We ran rev-vdW-DF2 on a TaMo₁₀(110) slab (C2/m) (12.4 Å thick) and found that its work function is 3.7 eV.

When B substituting for C in K2PtC6N6 (P-31m) (1 in 18) is calculated with DFT (r2SCAN), the net spin moment of the cell is 1 μB and the largest spin moment on one atom is 0.530 μB.

We ran HSE06+D3(BJ) on a 2D form of WSTe (Imm2) (thickness of 2 layers) and found that its ionization potential is 5.1 eV.

We ran DFT-PBEsol on iridium replacing ruthenium (Ir(Ru)) (14-fold site) in CaNb₂Ru₃ (P4/mmm) (1 of 12 replaced) and found that its substitution energy is 0.0 eV.